DFT results

Compound, Symmetry, System, Method, Average DOS within approximately ±0.4 eV of the Fermi level [states/eV per atom]
La2Pt2Sc, P4/mbm, "substitutional cobalt on the platinum site, 1 in 12", PBEsol, 1.004